compound, space group, case, theory, remark, atomic p spin population ρp (PAW sphere) [electrons]
theta-Al2O3, C2/m, "N on O's site next to interstitial H, charge -1, spin 1/2, on the O site with 3 Al at a mean 1.83 Å, about Cs symmetry, nucleus: N with 1 H at 1.09 Å and 3 Al at 1.80 to 1.91 Å, part of the defect, 1.09 Å from the atom with the most spin", HSE06, this charge is never the stable one, 0.081
m-zirconia, -, "Ir replacing Zr, charge +3, spin 2, about C1 symmetry, nucleus: O with 3 Zr at 2.17 to 2.24 Å, 2.92 Å from the atom with the most spin", HSE06, -, 0.661
m-hafnium oxide, -, "Hg replacing Hf, charge -3, spin 1/2, about C1 symmetry, nucleus: O with 3 Hf at 2.09 to 2.14 Å, 2.59 Å from the atom with the most spin", HSE06, this charge is never the stable one, 0.027